Computed values

bare (100) face of silicon (asymmetric dimers, p(2×2) periodicity) versus noncrystalline SiO₂ carrying 4.1 OH groups per square nanometre, initial uptake of Ge2H6 with no inhibitor, precursor at 10 Pa
functional: transition-state theory on rev-vdW-DF2//r2SCAN+rVV10 (no better than guessing on published processes)
remark: this method missed its lab check on sticking probabilities; first steps on ideal surfaces, not a film's selectivity; one patch of a glass that a learned potential made; the limits are for a further step that takes 1 s or no time; the slab has a lower form; this approach missed its lab check on selectivity
lower-limit uptake-rate ratio of bare silicon to SiO₂ at 600 °C (log10 scale): 8.0
log10 uptake rate ratio (bare Si/SiO₂, 600 °C, upper bound): 10.3

clean (111) surface of copper, reaction OctSH → C8H17S* + H* (by S-H scission; OctSH = 1-octanethiol), 1.48 nm² cell, gas at 10 Pa
functional: transition-state theory on rev-vdW-DF2//r2SCAN+rVV10
remark: this method missed its lab check on sticking probabilities
Arrhenius activation energy of the reaction from the adsorbed state at 250 °C: 0.44 eV
log10 of the rate constant from the adsorbed state in s⁻¹ at 250 °C: 9.2
log10 of the backward rate constant (s⁻¹) at 250 °C: 4.4
log10 γ (γ = reaction probability per collision) at 250 °C: 0.0

gas-phase dissociation AlH3(py) → AlH3 + pyridine, py: pyridine
functional: CCSD(T)//ωB97X-D3(BJ)
remark: not checked against measurements
BDE at 0 K: 1.28 eV

pristine molybdenum (110) substrate, surface Mo atom (bonded to H and 10 Mo, and to C and Co of the adsorbate; 0.1 Å above the adsorbate-free surface's top heavy atom) beside intact adsorbed CoCp2, coverage 0.89 per nm²
functional: r2SCAN ΔSCF on r2SCAN+rVV10 geometries
remark: its lab check passed, but had no case like this; partly dissociated, with a bond stretched by over 18%
Mo 3d5/2 binding energy (referenced to the Fermi level, calibrated to one measured line): 227.85 eV
Mo 3d5/2 binding energy shift relative to the substrate peak: -0.04 eV
initial-state term of ΔE_B(Mo 3d5/2) relative to the substrate line: 0.10 eV
final-state component of the Mo 3d5/2 CLS (referenced to the substrate line): -0.14 eV

a-In-Zn-O (cation ratio In:Zn = 1:1), O atom (bonded to 4 In at 2.06 to 2.28 Å), defect-free, quenched sample 2
functional: HSE06 on r2SCAN geometries
remark: such values missed their lab check; a learned potential made the glass
¹⁷O NMR quadrupolar coupling parameter C_Q: 1.70 MHz

O_ad on Cp/Rh(211) with a Cp surface density of 1.7 nm⁻², 1.78 nm² cell
functional: optB88-vdW//rev-vdW-DF2
remark: the same calculation in rev-vdW-DF2 missed its lab check on clean surfaces; the search may have missed a lower arrangement of the layer
formation energy relative to H₂O(g) and H₂(g): -0.05 eV

transfer of one H atom from adsorbed cyclo[CH₂CH₂CH₂CHCH] to the surface, giving cyclo[CH₂CH₂CHCHCH]*, on the silicon-terminated (111) facet of CoSi₂
functional: RPBE//rev-vdW-DF2
remark: not checked against measurements
ΔE_r (each adsorbed species calculated separately): 0.22 eV

gas-phase bond cleavage of CH₃CF=CH₂ giving CH₃CFCH + H, parent molecule: 2-fluoropropene
functional: B2GP-PLYP-D3(BJ)//ωB97X-D3(BJ)
remark: not checked against measurements
BDE at 0 K: 4.85 eV

non-crystalline In–Ga–Zn oxide with [In]:[Ga]:[Zn] = 2:1:2, Zn atom (bonded to 4 O at 1.90 to 2.06 Å), defect-free, quenched sample 4
functional: HSE06 on r2SCAN geometries
remark: such values missed their lab check; a learned potential made the glass
C_Q(⁶⁷Zn): 20.5 MHz

4H-SiC (space group P63mc), B on Si's site next to interstitial C, 4H polytype, charge -1, Cs symmetry
functional: PBEsol at r2SCAN's lattice
smallest bond length r(B–C) at the defect centre: 1.490 Å

the aqueous cleavage of the Si-O bond of Si(OH)2F-OSiH3 (a cluster model of SiO2) by HF2⁻ with NH4⁺, 3 further explicit waters, etchant at 1 mol/L, its parts already together, associative path
functional: LC-ωPBE-D3(BJ)/SMD//B3LYP-D4
remark: this method missed its lab check; the change with temperature is unreliable
decadic logarithm of the Eyring–Polanyi rate per bond in s⁻¹ at 80 °C with the pre-formed etchant complex at 1 mol dm⁻³: 4.2

bare cubic TaN(100), distorted, F atom (in C4F6; bonded to C, and to Ta of the surface; one of 2 alike) of reacted octafluorocyclobutane (split into C4F6 (on Ta) and 2 × F (on Ta)), coverage 0.65 per nm²
functional: r2SCAN ΔSCF on r2SCAN+rVV10 geometries
remark: not checked against measurements; the thin slab distorts; the surface is metastable, as it has a lower form; the slab is probably too thin, so it may be 0.4 eV off; other products may be lower
F 1s binding energy shift relative to F bonded to C in gas-phase C₄F₈ (work function of the adsorbate-free surface added): -2.93 eV
F 1s BE shift, initial-state part (adsorbate-free surface WF added, reference: F bonded to C in gas-phase C₄F₈): 0.18 eV
electronic relaxation part of the work-function-corrected fluorine 1s XPS shift vs. F attached to C in C₄F₈ vapour (Φ of the adsorbate-free surface added): -3.11 eV

hexagonal YMgTl (space group P6̄2m, #189), r2SCAN structure
functional: LAK
average Fermi velocity: 4.75 ×10⁵ m/s

β-Si3N4 (space group P63/m), interstitial Ag, net spin 0 μB at charge +1 and 1 μB at charge 0
functional: r2SCAN
configuration-coordinate difference ΔQ between the q = +1 and q = 0 equilibrium geometries: 1.20 amu^½ Å
maximum ionic displacement between the +1 and 0 charge states: 0.14 Å

bare Cu2O(111), ordered monolayer of the phosphonic acid C11H23O3P (R-PO(OH)2 → RPO3H* + H*, R = undec-10-enyl, H* on a surface anion)
functional: BEEF-vdW on rev-vdW-DF2 geometries
remark: this kind of calculation missed its lab check; a non-stoichiometric surface may be more stable; at one density or more, not every molecule is bonded to the surface; at one density or more, protons moved, so the layer isn't quite the equation's product; at one density or more, includes a rearrangement of the surface
more stable of the coverages 3.23 and 4.84 by energy per molecule: 3.23 molecules/nm²

the gas-phase dissociative electron attachment e⁻ + SiCl3(StBu) → SiCl2(StBu)⁻ + Cl
functional: PBE0-D3(BJ)//ωB97X-D3(BJ)
remark: not checked against measurements
E_th (thermochemical, 0 K): 2.06 eV